Computed values

Compound & Space group & Case & Method & Remark & Interstitial Cu migration barrier along the lowest-energy path [eV] \\
\hline
PrFeGe2O7 & P21/c & - & r²SCAN+U (on a learned potential's structures, which DFT didn't relax again where its forces were small, with any size correction from that potential's own relaxations) & - & 0.7 \\
monoclinic La$_2$Ti$_3$O$_9$ & C2/m & - & r²SCAN (on a learned potential's structures, which DFT didn't relax again where its forces were small, with any size correction from that potential's own relaxations) & here with no correction for the supercell's size & 0.43 \\
orthorhombic CrAsO$_4$ & Cmcm & ion: Cu, by: interstitial, directions: 1 & r²SCAN (on a learned potential's structures, which DFT didn't relax again where its forces were small, with any size correction from that potential's own relaxations) & - & 2.39 \\
hexagonal Ba$_3$Sc$_2$Te$_2$O$_{12}$ & P$\bar{6}$m2 & - & r²SCAN (on a learned potential's structures, which DFT didn't relax again where its forces were small, with any size correction from that potential's own relaxations) & here with no correction for the supercell's size & 0.8 \\
Al2V4O9 & P-3c1 & ion: Cu, by: interstitial, directions: 1 & r²SCAN (on a learned potential's structures, which DFT didn't relax again where its forces were small, with any size correction from that potential's own relaxations) & here with no correction for the supercell's size & 2.34 \\
orthorhombic CeThO$_4$ & Pmmn & - & r²SCAN (on a learned potential's structures, which DFT didn't relax again where its forces were small, with any size correction from that potential's own relaxations) & - & 1.96 \\
orthorhombic CaHf$_2$O$_5$ & Cmcm & ion: Cu, by: interstitial, directions: 1 & r²SCAN (on a learned potential's structures, which DFT didn't relax again where its forces were small, with any size correction from that potential's own relaxations) & - & 1.12 \\
rhombohedral AlCrV$_2$O$_6$ & R3 & ion: Cu, by: interstitial, directions: 1 & r²SCAN (on a learned potential's structures, which DFT didn't relax again where its forces were small, with any size correction from that potential's own relaxations) & - & 1.88 \\